Compound, Space group, System, Theory, Remark, Result
CuLaO8W2, "P-1, #2", "neutral O monovacancy (VO), oxygen-rich environment", r²SCAN, -, ΔEf 4.7 eV
NaO3Ta, "Cmcm, #63", -, r2SCAN+rVV10, with most of the surface rearranged, elongation of the Wulff polyhedron 1.071; equilibrium morphology flatness 1.01; surface area fraction of the dominant form on the equilibrium crystal shape 38 %; mean specific surface energy of the Wulff polyhedron 1.53 J m-2; energy of formation of a 5 nm nanocrystal -2.792 eV/atom; Wulff shape sphericity Ψ 0.95
CsGaSe3, "P21/c, #14", -, GGA-PBEsol, -, mean specific surface energy of the Wulff polyhedron 0.13 J m-2; surface area fraction of the dominant form on the equilibrium crystal shape 52 %; equilibrium morphology flatness 1.15; elongation of the Wulff polyhedron 3.63; Wulff shape sphericity Ψ 0.75; energy of formation of a 5 nm nanocrystal -0.732 eV/atom
(301) BOsTa surface, "Pmma, #51", -, r2SCAN+rVV10, -, surface formation energy 3.6 J m-2